Task: estimate the HSE03 result for the Ag₅Te₂Se(010) surface in C2/c (13.4-Å-thick slab).
Answer: DOS near EF (about ±0.2 eV) 0.392 states/eV per atom

Task: estimate the r²SCAN result for Ir₂Ag₃PtNi₂Al₈ in Amm2.
Answer: E_form -0.53 eV/atom